Computed values

crystal; space group; theory; remark; result
cubic magnesium zinc potassium fluoride MgZnK2F6; Fm-3m; PBEsol; doubtful; harmonic mean of the directional hole effective masses 4.589 m₀
rhombohedral H6S2IBr; R3m; rVV10; doubtful; harmonic mean of the directional hole effective masses 0.875 m₀
tetragonal PtTl2Br2Cl4; I4/mmm; PBEsol; -; "harmonic mean of the directional hole effective masses 1.008 m₀; highest Γ-point phonon frequency of the simulation cell 336.2 cm^-1"
orthorhombic potassium palladium sulfide K2PdS2; Cmc2_1; r²SCAN; doubtful; harmonic mean of the directional hole effective masses 1.574 m₀
LuTeH; P-6m2; TM; -; harmonic mean of the directional hole effective masses 0.177 m₀
CaIn2PbCl6; R3; vdW-DF; -; harmonic mean of the directional hole effective masses 3.836 m₀
monoclinic Ba4AsSe2I; P2/m; r²SCAN; -; harmonic mean of the directional hole effective masses 0.553 m₀
Sr2NF; R-3m; GLLB-SC; doubtful; harmonic mean of the directional hole effective masses 4.222 m₀